Within PBEsol+D3(BJ), the (111) facet of cuprite (red copper oxide) (film thickness 9.8 Å) (remark: doubtful: it includes the strain energy of another functional's geometry) is found to have a surface energy per unit area of 1.3 J m-2.